First-principles data

C₂H₄N₂Se₂ (space group P2₁/c, no. 14), in the unit cell of C₂H₄N₂S₂
functional: HSE06+D3
electron effective mass: 1.06 electron masses

NiGeO₃ (space group R3̄, no. 148)
functional: r2SCAN
electron effective mass: 2.82 electron masses

Cd₂Mg₂SeTe₃ (space group P3m1, no. 156)
functional: LDA
electron effective mass: 0.10 electron masses

Ag2SnS2Te (space group Imm2)
functional: MGGAC
electron effective mass: 0.16 electron masses

KRb₅Ag₂Br₄ (space group C2/m, no. 12), uniaxial strain ∥ [100]: -1.5%
functional: r2SCAN
electron effective mass: 0.68 electron masses

YAB (YAl₃B₄O₁₂)
functional: r2SCAN
remark: doubtful
electron effective mass: 2.65 electron masses

BaPbHgO₂Cl₂ (space group Cm, no. 8)
functional: PBEsol
electron effective mass: 0.80 electron masses

antimony(V) chloride (space group P2₁/c, no. 14), at 1 GPa
functional: HISS
electron effective mass: 1.10 electron masses

MgScAlHfO₆ (space group R3, no. 146)
functional: r2SCAN+rVV10
electron effective mass: 1.93 electron masses

Sn₂HfPbO₆ (space group R3, no. 146)
functional: r2SCAN+rVV10
electron effective mass: 1.72 electron masses

CdI2-type nickel(IV) oxide, uniaxial strain ∥ [0001]: -3%
functional: HSE06+D3
electron effective mass: 0.82 electron masses

HgMg2Te3 (space group Imm2)
functional: AM05
electron effective mass: 0.12 electron masses

MgVO₃ (space group Cmcm, no. 63), under biaxial strain of +0.8% in the (100) plane
functional: HSE06
electron effective mass: 2.06 electron masses

C₄H₆S₂ (space group Fdd2, no. 43)
functional: TM
electron effective mass: 1.14 electron masses

C14H12O8S4 (space group P-1), at 4.5 GPa
functional: r2SCAN+D3(BJ)
remark: doubtful
electron effective mass: 4.00 electron masses

BaCa₅O₆ (space group C2/m, no. 12), in the unit cell of BaSr₅O₆
functional: r2SCAN
remark: doubtful
electron effective mass: 0.62 electron masses

Zn₃SeTe₂ (space group C222, no. 21), +1.5% biaxial strain parallel to (001), zero out-of-plane strain
functional: r2SCAN
electron effective mass: 0.08 electron masses

XeCl4 (space group I4/m), at 4 GPa
functional: r2SCAN+D3(BJ)
electron effective mass: 0.58 electron masses

Na₂YLaTe₄ (space group P2/m, no. 10)
functional: vdW-DF-C09
remark: doubtful
electron effective mass: 0.43 electron masses

Pd₃Ta₂S₈ (space group P3̄m1, no. 164)
functional: HSE06+D3(BJ)
electron effective mass: 1.42 electron masses

MgTiO3 (space group Cmcm), on the lattice of MgSiO3
functional: PBEsol
electron effective mass: 0.90 electron masses

GeC2O4 (space group C2/c)
functional: LDA
remark: doubtful
electron effective mass: 3.57 electron masses

TeSe₃O (space group P1, no. 1), uniaxial strain ∥ [010]: +1.5%
functional: PBEsol
remark: doubtful
electron effective mass: 0.74 electron masses

ScCsSe₂O₈ (space group P3̄m1, no. 164)
functional: GAM
electron effective mass: 0.67 electron masses